DFT results

Task: estimate the GGA-PBEsol result for ordered Mg0.5Zn0.5Se (space group P3m1, no. 156).
Answer: CBM effective mass 0.13 mₑ

Q: What does HLE17 give for Hg2Cd3S3Se2 (space group R3m, no. 160)?
A: The CBM effective mass is 0.11 mₑ.

Q: What does r2SCAN+rVV10 give for PbBi2CdO6 (space group R3, no. 146)?
A: The CBM effective mass is 3.25 mₑ.

Q: What does r2SCAN+D3(BJ) give for MgCsRbBrCl3 (space group I4mm, no. 107)?
A: The CBM effective mass is 0.40 mₑ.

Q: What does GGA-PBEsol give for Ga7NP6 (space group I-4m2, no. 119)?
A: The CBM effective mass is 0.14 mₑ.

Q: What does LDA give for LaAs2O4Br (space group P4/mmm, no. 123)?
A: The CBM effective mass is 0.17 mₑ.

Q: What does GGA-PBEsol give for Au2Sr2SSeF2 (space group P4mm, no. 99) (remark: doubtful: the gap is so narrow that the bands may be inverted)?
A: The CBM effective mass is 0.18 mₑ.

Q: What does r2SCAN+rVV10 give for ZnCaP (space group C2/m, no. 12) (remark: doubtful)?
A: The CBM effective mass is 0.47 mₑ.

Q: What does GGA-PBEsol give for La2SrSnO6 (space group R-3)?
A: The CBM effective mass is 0.48 mₑ.

Task: estimate the r²SCAN result for Al8P4As3Sb (space group P3m1, no. 156).
Answer: CBM effective mass 0.39 mₑ

Q: What does LAK give for RbSe3Br (space group R3m, no. 160) (remark: doubtful)?
A: The CBM effective mass is 1.93 mₑ.

Q: What does r2SCAN+D3(BJ) give for ScBiSb2S6 (space group R3m, no. 160)?
A: The CBM effective mass is 0.27 mₑ.